| formula | space group | functional | density of states within about 0.4 eV of the Fermi energy [states/eV per atom] |
|---|---|---|---|
| monoclinic Be₄HfTi₃Si₄ | P2/m | DFT (PBEsol) | 0.275 |